Computed values

compound  case  functional  remark  result
MgO:Be (rock salt, 2 Be_Mg in 16 f.u.)  (001)-oriented film, +2% biaxial epitaxial strain, one SQS supercell, P1 symmetry, a_pc ≤ b_pc  DFT-LDA  not checked against measurements  unit-cell edge length a 4.218 Å; unit-cell dimension b 4.226 Å; unit-cell dimension c 4.086 Å; cell volume per formula unit 18.21 Å³; maximum angular distortion of the unit cell from 90° 0.6 °
aqueous conversion of [Pb(NO3)(H2O)4]⁺ (square pyramidal, singlet, ligand bound by 1 O) to [Pb(NO3)(H2O)4]⁺ (octahedral, singlet, ligand bound by 2 O)  ligand, in any protonation state: nitrate  ωB97M-V/SMD//B3LYP-D4 with 12 explicit outer waters and a learned potential's vibrations  not checked against measurements; unsure by about 10 kJ/mol  standard Gibbs free energy change at 25 °C 3.0 kJ mol⁻¹